According to DFT-r2SCAN, Ta(Hf)–Ba(Hf) in monoclinic hafnia (ground-state configuration in each charge state) (remark: not checked against measurements) has a defect relaxation volume in charge state -1 at EF = E_VBM of 17.0 Å³, a V_rel (q = -1, EF = CBM) of 16.2 Å³, a dΔE_f/dε for (001) in-plane biaxial strain (positive in tension), q = -1, εF = 0 at the VBM of -336 meV/% and a linear coefficient of E_f(ε) for uniaxial stress in the [100] direction, ε > 0 in tension, charge state -1, εF at the VBM of -148 meV/%.

At the DFT-HSE06 level, Sn(Ga)–Be(Ga) in wurtzite gallium(III) nitride [P6₃mc, #186] (ground-state configuration in each charge state) (remark: not checked against measurements) shows a relaxation volume in charge state 0 of -1.2 Å³, a slope of the defect formation energy versus biaxial strain in the (001) plane (tensile positive) for charge state 0 of 18 meV/%, a strain sensitivity of the defect formation energy under [100] uniaxial tensile stress, signed minimum over orientations (q = 0) of 4 meV/% and a dE_f/dε for uniaxial stress ∥ [100] (ε > 0 in tension, q = 0, max. over orientations) of 9 meV/%.

At the DD-r2SCAN level, Au on Si's site in 3C-SiC [F-43m] (in its lowest form at each charge) (remark: the spin is unsure; not checked against measurements) shows a defect relaxation volume in charge state -1 at EF = E_VBM of 9.4 Å³, a V_rel (q = -1, EF = CBM) of 9.7 Å³, a dΔE_f/dε for (001) in-plane biaxial strain (positive in tension), q = -1, εF = 0 at the VBM of -186 meV/%, a rate of change of the formation energy with uniaxial-stress tensile strain along [110], q = -1, Fermi energy at the valence band edge, lowest value over orientations of -124 meV/% and a strain coefficient of the formation energy (tension positive) for uniaxial loading along [110] with free lateral relaxation, most positive over orientations, charge -1, Fermi level at EV of -73 meV/%.

According to DFT-HSE06, Si on Al's site next to Zn on Al's site in α-Al2O3 [R-3c] (in its lowest form at each charge) (remark: the pair may not be bound; not checked against measurements) has a defect relaxation volume in charge state -2 at EF = E_VBM of 15.1 Å³, a V_rel (q = -2, EF = CBM) of -1.3 Å³, a dΔE_f/dε for (001) in-plane biaxial strain (positive in tension), q = -2, εF = 0 at the VBM of -612 meV/%, a rate of change of the formation energy with uniaxial-stress tensile strain along [100], q = -2, Fermi energy at the valence band edge, lowest value over orientations of -237 meV/% and a strain coefficient of the formation energy (tension positive) for uniaxial loading along [100] with free lateral relaxation, most positive over orientations, charge -2, Fermi level at EV of -199 meV/%.

At the DFT-HSE06 level, Y(Hf)–W(Hf) in HZO [Pc, #7] (chemically ordered alloy, most stable configuration at every charge state) (remark: not checked against measurements) shows a relaxation volume in charge state 0 of 2.4 Å³.

At the DFT-HSE06 level, Si(Al)–Ca(Al) in w-aluminum nitride (ground-state configuration in each charge state) (remark: not checked against measurements) shows a defect relaxation volume in charge state +1 at EF = E_VBM of 8.4 Å³, a V_rel (q = +1, EF = CBM) of 15.4 Å³, a dΔE_f/dε for (001) in-plane biaxial strain (positive in tension), q = +1, εF = 0 at the VBM of -106 meV/%, a rate of change of the formation energy with uniaxial-stress tensile strain along [100], q = +1, Fermi energy at the valence band edge, lowest value over orientations of -61 meV/% and a strain coefficient of the formation energy (tension positive) for uniaxial loading along [100] with free lateral relaxation, most positive over orientations, charge +1, Fermi level at EV of -25 meV/%.

At the DFT-r2SCAN level, the Pᵢ defect in cuprite copper(I) oxide (in the most stable geometry along its diffusion pathway) (remark: a rival form or path lies close; not checked against measurements) shows a defect relaxation volume in charge state +1 at EF = E_VBM of 12.0 Å³ and a V_rel (q = +1, EF = CBM) of 14.9 Å³.

According to DFT-PBEsol, interstitial Pt in HfSiO4 [I41/amd] (in the lowest form on its migration path) (remark: not checked against measurements) has a defect relaxation volume in charge state +2 at EF = E_VBM of 12.1 Å³ and a V_rel (q = +2, EF = CBM) of 19.4 Å³.

At the DFT-HSE06 level, v(O)–S(O) in rock-salt magnesia (in the most stable geometry along its diffusion pathway) (remark: a rival form or path lies close; not checked against measurements) shows a relaxation volume in charge state 0 of 18.9 Å³.

At the DFT-HSE06 level, N(O)–Al(Sc) in cubic scandia (ground-state configuration in each charge state) (remark: not checked against measurements) shows a relaxation volume in charge state 0 of -5.8 Å³.

According to DFT-r2SCAN, interstitial In in zinc-blende InP [F-43m] (in its lowest form at each charge) has a defect relaxation volume in charge state +1 at EF = E_VBM of 32.2 Å³, a V_rel (q = +1, EF = CBM) of 45.9 Å³, a dΔE_f/dε for (001) in-plane biaxial strain (positive in tension), q = +1, εF = 0 at the VBM of -125 meV/% and a linear coefficient of E_f(ε) for uniaxial stress in the [110] direction, ε > 0 in tension, charge state +1, εF at the VBM of -62 meV/%.

At the DD-r2SCAN level, Y on Zr's site next to interstitial H in monoclinic ZrO2 [P21/c] (in its lowest form at each charge) (remark: the pair may not be bound; not checked against measurements) shows a defect relaxation volume in charge state -2 at EF = E_VBM of 15.7 Å³, a V_rel (q = -2, EF = CBM) of 15.1 Å³, a dΔE_f/dε for (001) in-plane biaxial strain (positive in tension), q = -2, εF = 0 at the VBM of -181 meV/% and a linear coefficient of E_f(ε) for uniaxial stress in the [100] direction, ε > 0 in tension, charge state -2, εF at the VBM of -184 meV/%.

According to DFT-HSE06, the Pt(Ge) defect in germanium-I (ground-state configuration in each charge state) has a defect relaxation volume in charge state +1 at EF = E_VBM of -0.8 Å³, a V_rel (q = +1, EF = CBM) of 7.3 Å³, a minimum dE_f/dε over defect orientations for biaxial tensile strain in the (001) plane, q = +1, EF at the VBM of -31 meV/%, a maximum dE_f/dε over defect orientations for biaxial tensile strain in the (001) plane, q = +1, EF at the VBM of 52 meV/%, a rate of change of the formation energy with uniaxial-stress tensile strain along [110], q = +1, Fermi energy at the valence band edge, lowest value over orientations of -50 meV/% and a strain coefficient of the formation energy (tension positive) for uniaxial loading along [110] with free lateral relaxation, most positive over orientations, charge +1, Fermi level at EV of 25 meV/%.

At the DFT-HSE06 level, v(N)–O(N) in c-boron nitride (in the most stable geometry along its diffusion pathway) (remark: the pair may not be bound; a rival form or path lies close; not checked against measurements) shows a defect relaxation volume in charge state +2 at EF = E_VBM of -0.2 Å³ and a V_rel (q = +2, EF = CBM) of 0.9 Å³.

According to DFT-HSE06, interstitial Ru in zinc-blende GaP [F-43m] (in the lowest form on its migration path) (remark: not checked against measurements) has a relaxation volume in charge state 0 of 8.3 Å³.

According to DFT-r2SCAN, Hᵢ–Ga(As) in zinc-blende gallium(III) arsenide (ground-state configuration in each charge state) has a defect relaxation volume in charge state -1 at EF = E_VBM of 11.0 Å³, a V_rel (q = -1, EF = CBM) of -6.8 Å³, a minimum dE_f/dε over defect orientations for biaxial tensile strain in the (001) plane, q = -1, EF at the VBM of -61 meV/%, a maximum dE_f/dε over defect orientations for biaxial tensile strain in the (001) plane, q = -1, EF at the VBM of -55 meV/%, a rate of change of the formation energy with uniaxial-stress tensile strain along [110], q = -1, Fermi energy at the valence band edge, lowest value over orientations of -32 meV/% and a strain coefficient of the formation energy (tension positive) for uniaxial loading along [110] with free lateral relaxation, most positive over orientations, charge -1, Fermi level at EV of -23 meV/%.